Relaxed structures from a DFT study of interstitial O near the interface of Al2O3 on Al0.25Ga0.75N(0001)

They can include metastable forms and reference structures, such as a clean host or a free molecule. Learned potentials proposed many of the starting structures, and made any amorphous part.

A periodic cell (Al142Ga112H8N150O159, charge -1, net moment 1 μB), relaxed in HSE06:
571
Lattice="11.037 11.47 0 -11.92 11.47 0 -0.3357 -0.4538 23.5157" pbc="T T T"
N -8.432 12.355 0.019
N 3.04 12.355 0.02
N 5.126 14.647 0.05
N 2.527 3.996 0.12
N -0.533 4.79 0.105
N -3.643 5.492 0.074
N 0.798 10.09 0.064
N -6.347 14.649 0.052
N 2.082 15.469 0.124
N -0.975 16.264 0.124
N -4.083 16.964 0.078
N 0.356 21.56 0.069
N 0.352 1.68 0.206
N 4.704 6.288 0.202
N -4.562 8.594 0.191
N 6.914 8.591 0.194
N 3.937 9.328 0.24
N -0.09 13.153 0.207
N -3.201 13.871 0.165
N 8.275 13.864 0.16
N 4.264 17.76 0.21
N 1.728 7.08 0.279
N -1.444 7.842 0.329
N -7.534 9.329 0.258
N -2.371 10.924 0.332
N 9.108 10.918 0.339
N -5.389 11.635 0.325
N 6.086 11.632 0.323
N 1.289 18.552 0.288
N -1.886 19.313 0.337
Ga -1.008 3.007 0.749
Al -6.752 12.93 0.732
Al 4.722 12.926 0.728
Ga -9.742 13.649 0.724
Ga 1.737 13.648 0.727
Ga -4.579 15.19 0.694
Ga 6.9 15.186 0.688
Ga 1.214 5.252 0.796
Ga -1.909 5.996 0.801
Ga -4.944 6.764 0.781
Al 3.48 7.574 0.84
Ga 0.35 8.352 0.849
Ga -8.916 10.624 0.76
Ga 2.56 10.62 0.755
Ga -0.526 11.336 0.806
Ga -1.448 14.475 0.758
Ga -7.606 15.935 0.767
Ga 3.873 15.934 0.77
Ga 0.776 16.725 0.808
Ga -2.356 17.469 0.814
Ga -5.392 18.232 0.781
Ga -0.969 22.809 0.811
Ga -2.815 9.093 0.898
Ga 8.657 9.09 0.906
Al -5.818 9.836 0.864
Al 5.652 9.834 0.856
Al -3.642 12.189 0.886
Al 7.833 12.186 0.886
Al 3.042 19.045 0.85
Ga -0.092 19.823 0.857
N -0.97 2.971 2.705
N 4.307 4.492 2.729
N -4.962 6.8 2.738
N 6.513 6.799 2.739
N 3.391 7.562 2.731
N 5.65 9.891 2.746
N -8.934 10.671 2.724
N 2.545 10.669 2.72
N -6.757 12.866 2.678
N 4.722 12.865 2.676
N -9.774 13.641 2.701
N 1.705 13.641 2.704
N -1.411 14.442 2.711
N -4.53 15.198 2.695
N 6.949 15.196 2.691
N 3.867 15.962 2.731
N 2.951 19.033 2.738
N 1.232 5.303 2.753
N -1.873 6.013 2.76
N 0.387 8.308 2.792
N -2.76 9.091 2.816
N 8.716 9.091 2.822
N -5.825 9.893 2.751
N -0.536 11.372 2.751
N 10.942 11.372 2.755
N -3.685 12.155 2.764
N 7.792 12.153 2.765
N 0.792 16.774 2.762
N -2.316 17.484 2.77
N -0.055 19.779 2.799
Ga 2.541 3.978 3.343
Ga -7.617 9.369 3.349
Ga 3.859 9.367 3.345
Al -5.425 11.655 3.34
Al 6.052 11.653 3.338
Al -8.485 12.404 3.338
Al 2.995 12.401 3.336
Ga -6.291 14.666 3.322
Ga 5.19 14.664 3.32
Ga 2.102 15.447 3.346
Ga 0.359 1.701 3.355
Ga -0.535 4.748 3.378
Ga -3.652 5.504 3.355
Ga 4.743 6.285 3.352
Al 1.675 7.045 3.37
Ga -1.416 7.805 3.379
Ga -4.531 8.58 3.404
Ga 6.942 8.58 3.405
Ga 0.803 10.116 3.395
Ga -2.32 10.89 3.391
Ga 9.156 10.891 3.394
Ga -0.082 13.168 3.354
Ga -3.192 13.948 3.354
Ga 8.287 13.947 3.353
Ga -0.976 16.219 3.382
Ga -4.097 16.975 3.359
Ga 4.306 17.755 3.353
Al 1.235 18.517 3.377
Ga -1.859 19.277 3.385
Ga 0.361 21.589 3.4
N -5.403 11.652 5.241
N 6.076 11.65 5.24
N 0.31 1.726 5.314
N -2.698 2.478 5.314
N 2.539 3.98 5.296
N -0.554 4.709 5.338
N -3.669 5.547 5.31
N -6.686 6.318 5.311
N 4.789 6.316 5.311
N 1.662 7.038 5.27
N -1.446 7.839 5.33
N -7.643 9.391 5.3
N 3.836 9.389 5.298
N -10.657 10.13 5.346
N 0.823 10.13 5.341
N -2.309 10.842 5.345
N 9.169 10.842 5.348
N -8.521 12.372 5.257
N 2.96 12.369 5.255
N -0.132 13.195 5.313
N -3.141 13.95 5.314
N -6.282 14.687 5.282
N 5.2 14.686 5.279
N 2.101 15.45 5.298
N -0.995 16.18 5.342
N -4.114 17.017 5.314
N 1.221 18.508 5.276
N -1.888 19.31 5.336
N -4.493 8.565 5.355
N 6.983 8.564 5.358
Ga 2.092 2.2 5.95
Al -0.977 2.962 5.948
Ga -4.065 3.737 5.916
Ga 4.312 4.51 5.895
Ga -1.875 6.028 5.922
Al -4.949 6.809 5.908
Al 6.525 6.808 5.911
Ga -8.051 7.586 5.915
Ga 3.424 7.585 5.916
Ga 0.345 8.329 5.934
Al -2.745 9.087 5.928
Al 8.731 9.088 5.93
Ga -5.849 9.871 5.913
Ga 5.627 9.871 5.915
Al -8.931 10.637 5.925
Al 2.549 10.634 5.923
Ga -3.637 12.153 5.922
Ga 7.841 12.154 5.925
Ga -6.75 12.902 5.901
Ga 4.732 12.902 5.9
Ga 1.654 13.665 5.943
Al -1.419 14.431 5.944
Ga -4.51 15.206 5.917
Ga 3.877 15.98 5.89
Ga 0.779 16.726 5.95
Ga -2.32 17.498 5.921
Ga -0.096 19.8 5.937
Ga -0.092 -0.076 5.963
Ga 1.22 5.258 5.95
Ga -0.532 11.392 5.96
N 4.264 4.501 7.837
N -4.942 6.813 7.795
N 6.531 6.81 7.799
N -2.724 9.103 7.823
N 8.753 9.103 7.826
N -8.912 10.615 7.826
N 2.569 10.613 7.824
N 3.832 15.973 7.832
N -0.057 -0.044 7.92
N 2.056 2.24 7.929
N -0.978 2.911 7.859
N -4.039 3.706 7.868
N 1.251 5.236 7.921
N -1.857 6.015 7.862
N -8.044 7.629 7.868
N 3.433 7.629 7.867
N 0.348 8.322 7.88
N -5.893 9.882 7.859
N 5.584 9.881 7.863
N -0.497 11.427 7.916
N -3.637 12.182 7.88
N 7.842 12.181 7.885
N -6.764 12.92 7.852
N 4.72 12.921 7.851
N 1.62 13.706 7.919
N -1.422 14.382 7.853
N -4.485 15.174 7.869
N 0.811 16.702 7.925
N -2.303 17.486 7.862
N -0.092 19.79 7.885
Ga -6.715 6.306 8.415
Ga 4.754 6.304 8.419
Ga -4.514 8.625 8.439
Ga 6.961 8.622 8.437
Ga -6.297 14.71 8.439
Ga 5.189 14.711 8.439
Al 0.33 1.697 8.549
Al -2.727 2.456 8.459
Al 2.564 3.986 8.496
Ga -0.564 4.726 8.515
Ga -3.633 5.529 8.469
Ga 1.678 7.06 8.512
Ga -1.418 7.797 8.506
Al -7.621 9.386 8.467
Al 3.856 9.382 8.474
Ga -10.669 10.1 8.534
Ga 0.811 10.099 8.536
Ga -2.283 10.891 8.493
Ga 9.195 10.891 8.499
Ga -5.42 11.668 8.5
Ga 6.059 11.667 8.505
Ga -8.529 12.402 8.515
Ga 2.956 12.398 8.508
Al -0.109 13.169 8.535
Al -3.171 13.924 8.457
Al 2.134 15.447 8.478
Ga -1.012 16.194 8.503
Ga -4.08 16.996 8.466
Ga 1.241 18.529 8.507
Ga -1.862 19.267 8.502
N -2.699 2.477 10.341
N -6.699 6.289 10.333
N 4.77 6.284 10.338
N -3.14 13.948 10.338
N 2.644 4.006 10.409
N -3.662 5.543 10.414
N -1.415 7.764 10.447
N -4.535 8.71 10.371
N 6.942 8.702 10.369
N -7.622 9.424 10.362
N 3.857 9.419 10.372
N -2.26 10.894 10.435
N 9.217 10.887 10.446
N -6.317 14.742 10.373
N 5.169 14.748 10.374
N 2.218 15.461 10.388
N -4.107 17.008 10.414
N -1.855 19.233 10.447
N 0.303 1.686 10.499
N -0.593 4.705 10.478
N 1.698 7.05 10.473
N -10.627 10.047 10.498
N 0.855 10.056 10.496
N -5.458 11.684 10.459
N 6.02 11.68 10.468
N -8.562 12.375 10.483
N 2.931 12.374 10.476
N -0.132 13.173 10.481
N -1.04 16.177 10.473
N 1.259 18.504 10.479
Ga -4.067 3.726 10.92
Ga -4.516 15.187 10.917
Ga 0.797 16.676 10.891
Al -1.017 2.943 11.048
Al 4.386 4.565 10.992
Ga 1.233 5.24 10.954
Ga -4.962 6.877 10.967
Ga 6.506 6.869 10.956
Ga -7.974 7.607 10.971
Ga 3.494 7.6 10.988
Ga -2.721 9.115 11
Ga 8.75 9.11 10.997
Al -5.881 9.917 10.987
Al 5.597 9.908 10.99
Ga -6.801 12.987 11.026
Ga 4.685 12.994 11.031
Al -1.46 14.413 11.041
Al 3.952 16.042 10.983
Ga 2.077 2.256 11.084
Al -8.926 10.609 11.107
Al 2.556 10.614 11.112
Ga -3.635 12.164 11.051
Ga 7.844 12.166 11.052
Ga 1.648 13.712 11.062
Ga -0.098 19.729 11.14
Ga -1.929 6.012 11.18
Ga 0.342 8.262 11.157
Ga -11.976 11.291 11.184
Ga -0.494 11.312 11.157
Ga -2.38 17.484 11.168
H -3.594 12.186 12.59
H 7.884 12.191 12.591
O 6.619 7.347 12.717
O -4.848 7.371 12.726
O -6.146 9.923 12.726
O 5.348 9.888 12.732
O -4.579 14.82 12.745
O -7.147 16.21 12.75
O 4.31 16.247 12.745
O 0.717 16.46 12.72
O 1.1 5.13 12.766
O -7.581 7.49 12.768
O 3.894 7.461 12.785
O -2.378 8.986 12.818
O -7.188 13.474 12.845
O 4.304 13.519 12.846
O 6.9 14.841 12.754
O -2.837 20.421 12.815
O -1.084 2.992 12.865
O -8.892 10.781 12.902
O 2.62 10.824 12.906
O -1.511 14.455 12.866
O 1.871 2.506 12.992
O -2.477 6.096 12.998
O 0.227 7.941 13.038
O -0.223 10.82 12.962
O 1.443 13.905 12.985
O -2.909 17.577 13.004
O -0.2 19.337 13.037
O -0.677 22.185 12.986
Al -3.278 7.664 13.564
Al -6.221 14.825 13.632
Al 5.261 14.871 13.629
Al -3.749 19.114 13.553
Al -2.715 2.838 13.746
Al 0.475 3.683 13.689
Al -6.133 8.31 13.698
Al 5.337 8.272 13.702
Al 0.073 15.031 13.674
Al 4.031 6.007 13.804
Al -7.317 10.749 13.833
Al 4.181 10.706 13.83
Al -3.161 14.314 13.753
Al 3.568 17.521 13.795
Al 0.403 17.841 13.784
Al -0.827 9.289 13.896
Al -1.335 20.648 13.943
Al 0.806 6.497 14.008
Al -8.612 13.643 13.981
Al 2.897 13.666 13.983
Al -10.334 11.125 14.191
Al 1.157 11.255 14.187
O -0.397 5.239 14.596
O -3.215 12.743 14.621
O 8.249 12.733 14.616
O -0.801 16.829 14.597
O 1.98 17.649 14.641
O 2.502 5.988 14.658
Al -2.178 5.679 14.801
O -4.517 8.578 14.758
O 6.989 8.555 14.751
O -6.359 11.868 14.82
O 5.094 11.857 14.813
O 3.715 15.035 14.845
Al -2.58 17.17 14.791
O -6.364 6.793 14.911
O 5.151 6.775 14.903
O -7.235 9.316 14.861
O 4.25 9.289 14.877
O -7.733 14.961 14.854
O -2.016 7.549 14.988
O -8.808 12.149 14.978
O 2.647 12.218 15.005
O -0.02 12.354 15.031
O -2.306 19.062 14.982
O 0.445 0.734 15.094
O -2.475 3.921 15.075
O 0.756 9.784 15.093
O -1.974 10.196 15.095
O 9.482 10.175 15.106
O -5.194 14.367 15.079
O 6.237 14.364 15.087
O -2.879 15.421 15.053
O 0.316 21.082 15.116
Al -1.742 11.922 15.266
Al 9.723 11.893 15.258
O 0.799 3.274 15.405
Al -4.854 12.541 15.436
Al 6.601 12.542 15.428
O 0.432 14.856 15.409
O -4.374 17.316 15.541
O -3.986 5.809 15.576
O 0.634 7.326 15.645
Al -3.436 9.524 15.832
Al 8.018 9.533 15.84
Al -4.954 7.241 16.01
Al 6.532 7.235 16.011
Al -3.994 4.107 16.209
Al -4.41 15.602 16.183
Al -0.203 4.603 16.306
Al -0.545 16.226 16.331
Al 2.315 6.355 16.374
O -4.169 11.002 16.405
O 7.273 10.997 16.401
Al -7.39 12.227 16.353
Al 4.071 12.221 16.354
Al 1.93 17.823 16.412
Al -7.436 9.031 16.549
Al 0.539 1.868 16.566
Al 0.936 8.879 16.599
Al 4.054 9.023 16.578
Al 0.116 13.422 16.552
Al -7.577 15.337 16.592
Al 3.912 15.332 16.593
O -8.947 8.1 16.732
O -1.187 1.233 16.792
O -1.703 5.662 16.802
O -1.597 12.754 16.793
O -2.156 17.162 16.829
Al 0.557 20.562 16.773
Al -1.854 7.449 16.898
O 2.625 8.044 16.861
O 0.31 17.635 16.857
Al -2.255 18.94 16.898
O -3.512 8.168 16.995
O -5.749 12.79 17.035
O 5.718 12.793 17.03
O -3.906 19.639 16.977
O 0.83 5.788 17.089
O -8.095 13.729 17.144
O 3.388 13.738 17.137
O -6.172 7.94 17.224
O 5.363 7.962 17.235
O -5.983 15.875 17.228
O 3.287 5.127 17.298
O -0.747 8.792 17.297
O -7.518 10.659 17.299
O 3.971 10.663 17.305
O 5.483 15.854 17.259
O 2.828 16.586 17.293
O -1.104 20.243 17.306
O -0.245 3.336 17.575
O -0.641 14.892 17.554
O -2.983 3.681 17.684
O -3.422 15.177 17.669
Al -4.737 11.739 17.925
Al 6.721 11.739 17.925
Al -1.871 2.348 17.971
O -10.415 12.77 18.008
O 1.085 12.811 17.988
Al -2.306 13.858 17.953
O 1.514 9.752 18.302
O -9.909 9.791 18.366
Al -2.39 5.223 18.571
Al -2.838 16.717 18.56
O 8.039 12.548 18.665
O -3.43 12.576 18.654
O -1.767 7.021 18.847
Al -8.64 13.702 18.824
Al 2.797 13.692 18.8
Al -6.412 7.579 18.944
Al 5.061 7.585 18.943
Al -1.16 9.283 18.94
O -2.187 18.594 18.873
Al 1.101 11.349 19.038
Al -6.035 16.018 19.046
Al -1.646 20.655 18.982
O -5.563 10.69 19.083
O 5.907 10.7 19.097
Al -10.402 11.367 19.11
Al 5.439 16 19.071
O 2.103 3.578 19.215
Al 2.91 5.228 19.209
O -2.776 10.026 19.243
O 8.681 10 19.231
Al -7.386 10.564 19.212
Al 4.09 10.568 19.219
O -0.627 10.976 19.177
O 1.657 15.064 19.22
Al 2.484 16.688 19.247
O -1.076 22.367 19.204
Al 0.276 3.322 19.348
O 4.647 5.921 19.315
O -7.735 8.728 19.276
O 3.751 8.743 19.298
Al -0.169 14.843 19.34
O 4.204 17.386 19.312
O 1.665 6.567 19.378
O 1.24 18.03 19.364
O -0.931 2.025 19.508
O -0.835 4.794 19.541
Al 1.925 8.376 19.474
O -8.515 11.988 19.478
O 2.947 11.981 19.456
O -1.379 13.558 19.491
O -7.122 14.656 19.537
O 4.327 14.655 19.546
O -1.279 16.32 19.503
Al 1.505 19.832 19.533
O -3.957 5.095 19.589
Al 9.396 11.831 19.58
Al -2.074 11.884 19.581
O -4.394 16.588 19.577
Al -0.202 6.561 19.699
Al -4.356 9.589 19.722
Al 7.103 9.595 19.737
Al -0.626 18.044 19.707
O -4.99 8.007 19.815
O 6.484 8.007 19.823
O 0.077 8.426 19.946
O -0.321 19.893 19.972
O -10.332 11.114 21.024
O 1.139 11.107 21.005
O 0.546 3.49 21.231
O 3.036 5.03 21.167
O -7.491 10.525 21.197
O 3.977 10.538 21.2
O -5.212 13.467 21.239
O 6.255 13.461 21.236
O 0.097 15.002 21.225
O 2.595 16.505 21.181
O 2.028 8.582 21.32
O -2.634 12.003 21.305
O 8.829 11.98 21.304
O -9.431 8.582 21.354
O -8.512 13.666 21.43
O 2.945 13.66 21.433
Al -6.699 14.325 21.418
Al 4.765 14.315 21.418
O -6.133 16.145 21.433
O 5.338 16.14 21.431
O -2.561 3.75 21.487
Al -3.899 5.034 21.516
O -0.676 6.28 21.463
O -4.246 9.668 21.497
O 7.224 9.665 21.508
Al -8.734 11.839 21.547
Al 2.72 11.834 21.545
O -2.995 15.237 21.487
Al -4.341 16.512 21.517
O -1.115 17.754 21.469
O -3.471 6.835 21.614
O -6.661 7.552 21.608
O 4.811 7.552 21.61
O -1.46 9.196 21.65
Al 0.467 9.51 21.617
O -3.913 18.307 21.616
O -1.906 20.658 21.637
Al 0.029 20.981 21.631
Al 2.238 3.549 21.747
Al -0.894 4.449 21.683
Al -1.337 15.933 21.722
Al 4.454 5.807 21.841
Al -4.86 7.987 21.758
Al 6.609 7.984 21.762
Al -3.597 13.509 21.786
Al 7.874 13.496 21.778
Al 1.79 15.02 21.753
Al -7.81 8.918 21.905
Al 3.649 8.917 21.876
Al 4.019 17.277 21.856
Al -1.859 7.456 22.015
Al -2.737 10.392 22.025
Al 8.735 10.381 22.036
Al -2.304 18.924 22.025
H 0.011 1.207 22.702
H -0.433 12.678 22.703
H 1.361 6.652 22.776
H -5.697 11.162 22.817
H 5.776 11.16 22.815
H 0.923 18.123 22.785
